| compound | case | functional | remark | nuclear quadrupole coupling constant C_Q of ⁷¹Ga [MHz] |
|---|---|---|---|---|
| amorphous InGaZnO4 | Ga atom (bonded to 4 O; to 5 O without the defect; 2.39 Å from the defect) at an O vacancy (charge 0; the missing O was bonded to 2 In, 1 Ga and 1 Zn; nearest metals In at 2.1 Å, Zn at 2.2 Å, In at 2.3 Å, Ga at 2.4 Å and Zn at 3.3 Å) | HSE06 on r²SCAN geometries | such values missed their lab check; a learned potential made the glass | 39.1 |